Calculated properties

Re3Ta5 in #229 | r2SCAN | elastic shear modulus: 129 GPa | Young modulus: 335 GPa